When YPO4·H2O [P3_2, trigonal] is calculated with r²SCAN+rVV10, the computed bandgap is 6.37 eV.